Computed values

reaction Hacac* → acac* + H* on Ru/Si-terminated CsCl-type RuSi(110), Hacac: acetylacetone (enol), acac: acetylacetonate by rev-vdW-DF2 → O-H bond length in the transition state (breaking bond) 1.32 Å, ν_imag of the transition state (magnitude, slab frozen) 873 cm-1, transition-state net Bader charge of the adsorbate -0.51 e, zero-point energy contribution to the forward activation barrier -0.21 eV
RuAl (Pm-3m), Sn on Al's site by RPBE on r2SCAN geometries (remark: not checked against measurements) → heat of solution of tin (references: bulk Sn and bulk Al) 1.29 eV
a-InZnO (In:Zn = 1:1), O atom (neighbours Zn at 1.96 Å (which has 4 O), Zn at 2.08 Å (4 O), In at 2.19 Å (6 O), In at 2.30 Å (4 O); 3.78 Å from the defect) at an O vacancy (charge +1; the missing O was bonded to 1 In and 2 Zn; nearest metals Zn at 1.8 Å, In at 2.0 Å, Zn at 2.3 Å, Zn at 3.4 Å and Zn at 3.5 Å) by LAK on r2SCAN geometries (remark: not checked against measurements; a learned potential made the glass; this form is never the stable one in HSE06) → ¹⁷O isotropic hyperfine coupling constant -31.8 MHz, principal value of A(¹⁷O) with the smallest magnitude -22.3 MHz, intermediate-magnitude principal value of the ¹⁷O hyperfine tensor -22.7 MHz, principal ¹⁷O HFCC (largest in magnitude) -50.5 MHz
hydrogen-passivated silicon (001) 2×1 surface having SB steps with rebonded edge atoms, reaction GeH2(g) + H* → GeH3* (insertion in a surface bond) at a surface Si atom that is rebonded to a step, 4.73 nm² cell by r2SCAN+rVV10 → zero-point correction to Ea from the adsorbed state -0.03 eV, ZPE contribution to the saddle-point energy relative to the separated reactants 0.06 eV, ZPE correction to the adsorption energy of the unreacted adsorbed state 0.09 eV, ZPE(product) − ZPE(separated reactants) 0.13 eV
the aqueous cleavage of the Si-O bond of Si(OH)3-OHf(OH)3 (a cluster model of a silicate of Hf) by H3PO4, 3 further explicit waters, etchant at 1 mol/L, associative path by r2SCAN-D4/SMD//B3LYP-D4 (remark: this method missed its lab check; includes the metal's uptake of water; the metal may hold too few waters; forms with a further bridge, which can be much lower, were left out) → ΔG(separated reactants → reactant complex) at 25 °C -64.7 kJ/mol, G_rel of the Si–O bond-forming, H-transfer transition state TS1 (25 °C, zero at separated reactants) -5.2 kJ/mol, free energy ΔG of the reaction intermediate referenced to infinitely separated reactants (adduct, 25 °C) -14.4 kJ/mol, relative free energy of TS2 at 25 °C (Si-O cleavage, separated reactants taken as zero) 0.9 kJ/mol, relative Gibbs energy of the post-reaction complex (25 °C, separated reactants as zero) -49.4 kJ/mol
Ru(0001)-p(2×2)-O (θ = 1/4, hcp sites), surface Ru atom (bonded to 9 Ru, and to Cl of the adsorbate; 1.2 Å below the adsorbate-free surface's top heavy atom) beside reacted Cl2 (split into 2 × Cl (on Ru)), coverage 0.99 per nm² by r2SCAN+rVV10 (remark: other products may be lower) → shortest Ru-Ru bond distance 2.56 Å, max. Ru-Ru bond distance 2.74 Å, bond length between surface Ru and adsorbate Cl 2.44 Å
bare Mo(110), reaction MoO2(acac)2 → C10H13MoO6* + H* (by C-H scission; MoO2(acac)2 = bis(acetylacetonato)dioxomolybdenum) at a full inhibitor layer of (dimethylamino)trimethylsilane (bound by SiMe3(NMe2) → SiC5H14N* + ½ H2; 2.0 per nm²), 1.54 nm² cell by optB88-vdW//r2SCAN+rVV10 (remark: not checked against measurements; the inhibitors move aside, over an unknown barrier) → reaction energy from the separated reactants to the adsorbed products -4.74 eV
MoSi2 (molybdenum disilicide) (I4/mmm), free-standing (001) slab, 0.78 nm thick,, 6 atomic layers, both faces Si-terminated and cut 1.29 Å above the next Mo layer, with 9.7 F atoms/nm² adsorbed in an ordered layer on the top face by r2SCAN → optimized spacing between layers 1 and 2, counted from the top surface 1.288 Å, optimized spacing between layers 2 and 3, counted from the top surface 1.285 Å, optimized spacing between layers 3 and 4, counted from the top surface 1.276 Å
gas-phase reaction InH3(OMe2) → InH3 + Me2O by a collision-limit estimate on ωB97M-V//PBE0-D3(BJ) (remark: not checked against measurements) → upper limit of log10 k∞ (k∞ in s⁻¹) at 200 °C 10.0, upper limit of log10 k∞ (k∞ in s⁻¹) at 300 °C 11.1, upper limit of log10 k∞ (k∞ in s⁻¹) at 400 °C 11.8
gas-phase dissociation Si(tBu)F3 → Si(tBu)F2 + F by B2GP-PLYP-D3(BJ)//ωB97X-D3(BJ) (remark: not checked against measurements) → bond cleavage energy at 0 K 6.94 eV
amorphous In-Ga-Zn oxide (In:Ga:Zn = 2:1:1), O atom (bonded to 2 In and 1 Ga; 2.92 Å from the defect) at interstitial H (charge -1; as a hydroxyl; nearest metals Zn at 2.5 Å, Ga at 2.8 Å, In at 2.8 Å, In at 3.0 Å and In at 3.0 Å) by r2SCAN (remark: such values missed their lab check; a learned potential made the glass; it may ionize in a larger cell; metals trap two of the electrons, and in HSE06 such forms are almost never as stable as charge +1) → ¹⁷O quadrupolar coupling constant C_Q 5.57 MHz, ηQ 0.48
bare (010) surface of β-Ga2O3, reaction Ga(acac)* + Hacac(g) → Ga(acac)2* + H* (on O) at a top Ga atom (originally bonded to 3 O), 1.37 nm² cell by r2SCAN+rVV10 (remark: not checked against measurements; a state may be metastable; crowded by its periodic images; the surface is metastable, as it has a lower form) → reaction energy of ligand uptake -2.87 eV